Calculated properties

Formula; Space group; Case; Functional; Remark; Surface formation energy [J m-2]
EuGe2; P6/mmm; (11-20) surface, 6.6 Å film; GGA-PBE; -; 0.56
WGeSi; I4mm; (110) surface, 4.6 Å film; GGA-PBE; doubtful: it includes the strain energy of another functional's geometry; 1.90